CH₃CH₂I(ads) → CH₂CH₂I(ads) + H(ads) on the Cu(111) surface
functional: optB88-vdW//rev-vdW-DF2
remark: the same calculation in rev-vdW-DF2 missed its lab check; a reactant or product has no intact minimum
activation energy (E_a) relative to the adsorbed reactant state: 1.80 eV
apparent activation energy relative to the gas-phase reactant: 1.08 eV